Calculated properties

With r2SCAN+rVV10, we obtain for oxygen in an interstitial position (Oᵢ) in rhombohedral Bi₂Te₃ in R-3m a net atomic charge of O from Bader analysis, defect charge state 0 of -1.19 e and a net atomic charge of O from Bader analysis, defect charge state -2 of -1.21 e.